According to RPBE on r²SCAN geometries, interstitial Cr diffusion in hexagonal AlTi2N (space group P63/mmc) has a m_Cr at the TS of 2.53 Bohr magnetons. According to optB86b-vdW on r²SCAN geometries, a Cr substitutional on Ti (CrTi) in orthorhombic TiSi (space group Pnma) has a magnetic moment on the Cr atom of 1.42 Bohr magnetons. At the optB86b-vdW on r²SCAN geometries level, Cr diffusion via vacancies in orthorhombic ZrSi2 (space group Cmcm) (replacing Zr, paired with a vacancy on the Zr sublattice, axis lengths c < a < b) shows a m_Cr at the TS of 1.48 Bohr magnetons. At the r2SCAN meta-GGA level, a Cr substitutional on Ti (CrTi) in hexagonal Ti5Si3 (space group P63/mcm) (lowest-energy inequivalent site) shows a magnetic moment on the Cr atom of 0 Bohr magnetons, a defect relaxation volume of -7.6 Å³, a minimum Cr-Ti distance of 2.50 Å and a minimum Cr-Si distance of 2.55 Å. At the optB86b-vdW on r²SCAN geometries level, Cr diffusion via vacancies in hexagonal WC (space group P-6m2) (on the W sublattice, in a pair with one W vacancy) shows a m_Cr at the TS of 0.34 Bohr magnetons. At the r2SCAN meta-GGA level, Cr substituting for Nb at the unstable stacking fault for 1/2[1-11] slip on (110) in cubic Nb (space group Im-3m) shows a m_Cr at the fault-plane nearest site of 2.69 Bohr magnetons and a local magnetic moment on Cr in the bulk-like region away from the fault of 2.74 Bohr magnetons.